Calculated properties

Crystal; Symmetry; System; Method; Result
B2 AuMg; -; biaxially strained by +2.25% in the (001) plane, cell otherwise fixed; HSE12+SOC; "electronic DOS in a window of about ±0.2 eV centered on the Fermi energy 0.246 states/eV per atom; average v_F 15.36 10⁵ m/s; strain energy per atom 9.830 meV/atom; average of the two in-plane principal stresses (tension taken as positive) 3.963 GPa"
V2WTi2; R-3m, No. 166; -; LDA; electronic DOS in a window of about ±0.2 eV centered on the Fermi energy 1.520 states/eV per atom
VRu2Mg; Fm-3m, No. 225; pressure: 10 GPa; r²SCAN; "electronic DOS in a window of about ±0.2 eV centered on the Fermi energy 0.783 states/eV per atom; average v_F 3.861 10⁵ m/s"
LaLiZn2Al; Imm2, No. 44; -; HSE12s; electronic DOS in a window of about ±0.2 eV centered on the Fermi energy 0.664 states/eV per atom